At the r2SCAN ΔSCF on r2SCAN+rVV10 geometries level, a surface Hf atom (bonded to 4 O, and to 2 O of the adsorbate; 0.8 Å below the adsorbate-free surface's top heavy atom) beside reacted acetylacetone (enol) (split into C5H7O2 (on Hf) and H (on O)) on bare monoclinic HfO2(001) (coverage 0.95 per nm²) (remark: its lab check passed, but had no case like this; the surface is metastable, as it has a lower form; other products may be lower; less sure for a transition metal in a compound) shows a Hf 4f7/2 core-level shift with respect to the substrate line of -0.01 eV, an initial-state component of the Hf 4f7/2 binding energy shift with respect to the substrate line of -0.19 eV and a ΔBE_final(Hf 4f7/2) vs. substrate peak of 0.18 eV. According to HSE06 ΔSCF on r2SCAN+rVV10 geometries, a Hf atom (in C3H8HfN; bonded to N, and to 4 O of the surface) of the adsorbed product of the step O-H* + (O)2Hf(NEtMe)2* → (O)3Hf(NEtMe)* + HNEtMe (earlier: Hf(NEtMe)4 binds at O-H and loses NEtMe as HNEtMe, then the grafted group loses NEtMe as HNEtMe to another O-H) on amorphous SiO2 with 4.1 OH per nm² (coverage 0.69 per nm²) (remark: not checked against measurements; one small patch, and a learned potential made the glass; the surface is metastable, as it has a lower form; the product may have lower forms; less sure for a transition metal in a compound) has a Hf 4f7/2 BE shift (ref. Hf bound to 4 N in gaseous TEMAH) of 2.35 eV.